DFT results

1. F$_2$Fe (I4/mmm): HSE06 hybrid DFT magnetic moment per atom 0.00 μB per atom; vs measured: F2Fe (amorphous): saturation moment per atom = 1.3 μB (film, approximate; saturated at high field, below 21 K, magnetization)
2. CuAg5 (Cmmm), +3% biaxial strain in the (001) plane: SevenNet-l3i5 (machine-learned potential) E(ε) − E(0) 5.184 meV/atom, average of the two in-plane principal stresses (tension taken as positive) 1.361 GPa
3. gray As (R-3m), +2% uniaxial strain along [1-100], other dimensions held: DFT-LDA softest optical mode frequency at q = 0 (negative if unstable) 151.2 1/cm
4. CoPO (P213): r2SCAN meta-GGA average volume per atom 10.5 A^3/atom
5. BiCsHIn (P3m1), +2% biaxial strain in the (0001) plane, other dimensions held: sX-LDA energy at which optical absorption first reaches 10 per micrometre 1.504 eV, reflectance at 589 nm 33.59 %, refractive index n (λ = 589 nm) 3.431, extinction coefficient κ (λ = 589 nm) 1.016, refractive index n (λ = 193 nm) 0.645, extinction coefficient κ (λ = 193 nm) 1.525
6. As2S3 (P-1), +2% biaxial strain in the (001) plane, other dimensions held: MGGAC calculated band-gap energy 2.72 eV; vs measured: unstrained As2S3 (amorphous): optical gap = 2.32 eV (Tauc plot)
7. Se$_8$TaTi$_2$V (P-1): r2SCAN meta-GGA (remark: doubtful: it includes the strain energy of another functional's geometry) ΔH$_f$ -1.10 eV/atom
8. Cu$_2$Te$_4$TiZn (Aem2): vdW-DF2 calculated band-gap energy 0.00 eV
9. Co$_2$Ni$_2$PdPt$_5$ (P2/m): EAM (force field) average volume per atom 13.2 A^3/atom
10. Ga$_2$Mo (P6$_2$22): mBEEF density of states within about 0.4 eV of the Fermi energy 0.400 states/eV per atom
11. ScBiO3 (Pm-3m): N12 calculated band-gap energy 0.85 eV
12. CCr$_2$N (Pmma): PBEsol+DMFT largest lasting magnetic moment of any d shell in the paramagnetic regime 0.252 μB, highest instantaneous on-site magnetic moment of the d electrons 1.878 μB, mass enhancement m*/m 1.355
13. BaGeS$_4$Sr (P2$_1$/m), -0.8% uniaxial strain along [100]: DFT (PBEsol) CBM effective mass 0.73 m₀
14. Cu2CdSiS2Se2 (C2): PET-MAD-S 1.6 (machine-learned potential) G$_{Hill}$ 25.11 GPa, E$_{VRH}$ 67.16 GPa, Poisson's ratio from the Hill-averaged bulk and shear moduli 0.337, speed of sound (longitudinal, polycrystalline) 4.560 km/s, polycrystalline shear wave velocity 2.260 km/s, Debye temperature (elastic) 275.1 K
15. BCCoSc (Pmc2$_1$): HSE06 hybrid DFT (remark: doubtful: it includes the strain energy of another functional's geometry) ΔH$_f$ -0.23 eV/atom
16. NbRhV$_4$ (F-43m), -1.5% uniaxial strain along [001]: DFT (PBEsol) density of states within about 0.2 eV of the Fermi energy 1.253 states/eV per atom, E(ε) − E(0) 1.851 meV/atom, tension-positive uniaxial stress -2.775 GPa